First-principles data

Q: What does r2SCAN+rVV10 shifted to the HSE06 gap give for TaH6C2O2Br3 (P-1)?
A: The direct-transition absorption onset at α = 1 × 10⁴ cm⁻¹ is 3.63 eV, the calculated excess of the optical onset over the energy gap is 0.06 eV, the direct-transition absorption onset at α = 10 × 10⁴ cm⁻¹ is 3.66 eV, the coefficient of direct absorption for 589 nm light is 0.00 per μm and the maximum theoretical PV efficiency for a 0.5-micrometer-thick absorber (direct absorption only) is 0.8 %.

Task: estimate the r2SCAN+U result for O6Sr2WZr (P-1).
Answer: volume per atom 13.4 Å^3/atom